Calculated properties

1. Y3GeSe2 (Immm, orthorhombic): r²SCAN distance between the nearest yttrium and germanium atoms 2.84 Å, distance between the nearest yttrium and selenium atoms 2.90 Å
2. YInMo2O8 (P-3m1, trigonal): r²SCAN+U ab-plane hole mass 6.7 mₑ, hole effective mass along c 1.2 mₑ
3. AgBr4Cl (P-1, triclinic): r²SCAN+rVV10 mean Bader atomic volume of silver 20.3 Å3, mean Bader atomic volume of bromine 31.7 Å3, mean Bader atomic volume of chlorine 27.0 Å3
4. EuCoTeO6 (P-31c): r²SCAN+U shifted to the HSE06 gap refractive index in the long-wavelength limit 2.05, ε_∞ 4.20, refractive index n (λ = 589 nm) 2.16, zero-frequency electronic birefringence Δn(0) 0.080, Δn at 589 nm 0.135, Abbe's number 7.1
5. Na3Cr2VO6 (C2/m): r²SCAN+U distance between the nearest chromium and oxygen atoms 2.00 Å, distance between the nearest vanadium and oxygen atoms 2.02 Å, distance between the nearest sodium and oxygen atoms 2.31 Å
6. Rb2CuPtO4 (Amm2): HSE calculated band-gap energy 1.48 eV
7. C12H6N4O2S (P-1): r²SCAN+rVV10 formation enthalpy -0.03 eV atom⁻¹
8. Li7N2Cl (R-3m, rhombohedral): r²SCAN + SOC valence-band spin splitting Δ_v 0.00 meV, linear spin-splitting coefficient for holes 0.00 eV Å, CB spin splitting 0.00 meV, SOC-induced spin-splitting parameter α (conduction band) 0.00 eV Å